Computed values

Q: What does detailed balance with unit sticking on optB88-vdW//rev-vdW-DF2 give for atomic Cl adsorbed on Al-terminated θ-CuAl2(001) (remark: the same calculation in rev-vdW-DF2 missed its lab check on binding energies)?
A: The log10 of the desorption rate constant in s⁻¹ (200 °C) is -27.7, the log10 of the desorption rate constant in s⁻¹ (300 °C) is -20.4 and the log10 of the desorption rate constant in s⁻¹ (400 °C) is -15.4.

Task: estimate the RPBE + dilute-defect thermodynamics result for Ti on the Al site in TiAl2 [Cmmm] (site of multiplicity 4 and symmetry m2m, with the a axis shorter than b) (remark: not checked against measurements).
Answer: effective (Arrhenius) formation energy at 300 °C (stoichiometric crystal) 1.27 eV, effective (Arrhenius) formation energy at 300 °C (0.2 at.% excess Al) 2.34 eV and effective (Arrhenius) formation energy at 300 °C (0.2 at.% excess Ti) 0.19 eV